Computed values

r2SCAN+rVV10 on rescaled PBEsol geometries run on Mo (Im-3m), step along [010] on the (100) surface, unreconstructed, one layer high, from the vicinal (901) surface with terraces 14.1 Å wide (remark: this method missed its lab check; not converged with the slab's thickness or the k-mesh) finished: step energy per repeat unit along the edge = -8 meV, step line energy = -2.6 meV/Å
LDA on rescaled PBEsol geometries run on cubic Cu (No. 225), ledge along [010] on the (100)-oriented surface, unreconstructed, one layer high, from the vicinal (501) surface with terraces 8.9 Å wide (remark: the same calculation in r2SCAN+rVV10 missed its lab check) finished: step energy per repeat unit along the edge = 328 meV, step line energy = 92.9 meV/Å
RPBE on rescaled PBEsol geometries run on Si2 W1, ledge along [11̄0] on the (110)-oriented surface, C11b structure, unreconstructed, one layer high, from the vicinal (3 3 -2) surface with terraces 11.7 Å wide, lowest-energy edge termination in PBEsol at midway chemical potentials, whose least coordinated atom is Si with 5 neighbours, with 1 more Si atom per period than the crystal and its terraces would have (remark: the same calculation in r2SCAN+rVV10 missed its lab check; not converged with the slab's thickness or the k-mesh; the unreconstructed terrace may be unstable against steps) finished: step energy per repeat unit at the midpoint of the pure-element chemical potential limits = -105 meV, formation energy per unit length of step edge (chemical potentials centered between the pure-element bounds) = -22.9 meV/Å, step energy per repeat unit under W-rich conditions (Δμ_W = 0 relative to elemental W) = 126 meV, step energy per repeat unit under Si-rich conditions (Δμ_Si = 0 relative to elemental Si) = -336 meV
LDA on rescaled PBEsol geometries run on Ni1 Si2, B step edge (close-packed, triangular microfacet) on the (111) face, fluorite structure, unreconstructed, terrace ending in a whole Si-Ni-Si layer, one layer high, from the vicinal (553) surface with terraces 14.3 Å wide, third lowest-energy edge termination in PBEsol at midway chemical potentials, whose least coordinated atom is Si with 4 neighbours, with 1 more Si atom per period than the crystal and its terraces would have (remark: the same calculation in r2SCAN+rVV10 missed its lab check) finished: step energy per repeat unit at the midpoint of the pure-element chemical potential limits = 986 meV, formation energy per unit length of step edge (chemical potentials centered between the pure-element bounds) = 260.0 meV/Å, step energy per repeat unit under Ni-rich conditions (Δμ_Ni = 0 relative to elemental Ni) = 1331 meV, step energy per repeat unit under Si-rich conditions (Δμ_Si = 0 relative to elemental Si) = 641 meV
r2SCAN+rVV10 on rescaled PBEsol geometries run on cubic Al1 Ni1 (No. 221), ledge along [11̄0] on the (110)-oriented surface, unreconstructed, one layer high, from the vicinal (4 4 -1) surface with terraces 11.4 Å wide, lowest-energy edge termination in PBEsol at midway chemical potentials, whose least coordinated atom is Al with 7 neighbours, with 0.5 more Al atoms per period than the crystal and its terraces would have (remark: this method missed its lab check) finished: step energy per repeat unit at the midpoint of the pure-element chemical potential limits = 486 meV, formation energy per unit length of step edge (chemical potentials centered between the pure-element bounds) = 120.4 meV/Å, step energy per repeat unit under Ni-rich conditions (Δμ_Ni = 0 relative to elemental Ni) = 831 meV, step energy per repeat unit under Al-rich conditions (Δμ_Al = 0 relative to elemental Al) = 142 meV
PBEsol run on Mo1 Si2, ledge along [11̄1] on the (110)-oriented surface, C11b structure, unreconstructed, one layer high, from the vicinal (4 3 -1) surface with terraces 13.7 Å wide, third lowest-energy edge termination in PBEsol at midway chemical potentials, whose least coordinated atom is Mo with 5 neighbours, with 1 fewer Si atom per period than the crystal and its terraces would have (remark: the same calculation in r2SCAN+rVV10 missed its lab check) finished: step energy per repeat unit at the midpoint of the pure-element chemical potential limits = 1648 meV, formation energy per unit length of step edge (chemical potentials centered between the pure-element bounds) = 365.0 meV/Å, step energy per repeat unit under Mo-rich conditions (Δμ_Mo = 0 relative to elemental Mo) = 1196 meV, step energy per repeat unit under Si-rich conditions (Δμ_Si = 0 relative to elemental Si) = 2101 meV
LDA on rescaled PBEsol geometries run on hexagonal Ru (No. 194), loosely packed step along the [11̄00] direction on the (0001) facet, unreconstructed, one layer high, from the vicinal (11-26) surface with terraces 4.0 Å wide, mean of two alternating steps (remark: the same calculation in r2SCAN+rVV10 missed its lab check) finished: step energy per repeat unit along the edge = 1314 meV, step line energy = 283.6 meV/Å
LDA on rescaled PBEsol geometries run on cubic Al1 Ru1 (No. 221), ledge along [001] on the (110)-oriented surface, unreconstructed, one layer high, from the vicinal (210) surface with terraces 6.3 Å wide, lowest-energy edge termination in PBEsol at midway chemical potentials, whose least coordinated atom is Al with 8 neighbours, with 0.5 more Al atoms per period than the crystal and its terraces would have (remark: the same calculation in r2SCAN+rVV10 missed its lab check; the unreconstructed terrace may be unstable against steps) finished: step energy per repeat unit at the midpoint of the pure-element chemical potential limits = -311 meV, formation energy per unit length of step edge (chemical potentials centered between the pure-element bounds) = -104.9 meV/Å, step energy per repeat unit under Ru-rich conditions (Δμ_Ru = 0 relative to elemental Ru) = 3 meV, step energy per repeat unit under Al-rich conditions (Δμ_Al = 0 relative to elemental Al) = -625 meV
RPBE on rescaled PBEsol geometries run on cubic Ta (No. 229), ledge along [11̄1] on the (110)-oriented surface, unreconstructed, one layer high, from the vicinal (6 5 -1) surface with terraces 14.7 Å wide (remark: the same calculation in r2SCAN+rVV10 missed its lab check) finished: step energy per repeat unit along the edge = 454 meV, step line energy = 156.8 meV/Å
r2SCAN+rVV10 on rescaled PBEsol geometries run on Co1 Si2, close-packed ledge of type A, with a fourfold microfacet, on (111)-oriented surfaces, fluorite structure, unreconstructed, terrace ending in a whole Si-Co-Si layer, one layer high, from the vicinal (113) surface with terraces 5.4 Å wide, second lowest-energy edge termination in PBEsol at midway chemical potentials, whose least coordinated atom is Si with 5 neighbours, stoichiometric (remark: this method missed its lab check) finished: step energy per repeat unit along the edge = 1235 meV, step line energy = 329.0 meV/Å
r2SCAN+rVV10 on rescaled PBEsol geometries run on cubic W (No. 229), ledge along [11̄0] on the (110)-oriented surface, unreconstructed, one layer high, from the vicinal (3 3 -2) surface with terraces 4.7 Å wide (remark: this method missed its lab check) finished: step energy per repeat unit along the edge = 1082 meV, step line energy = 241.6 meV/Å
r2SCAN+rVV10 on rescaled PBEsol geometries run on cubic N1 Ti1 (No. 225), ledge along [010] on the (100)-oriented surface, unreconstructed, one layer high, from the vicinal (301) surface with terraces 6.3 Å wide (remark: this method missed its lab check) finished: step energy per repeat unit along the edge = 1110 meV, step line energy = 262.1 meV/Å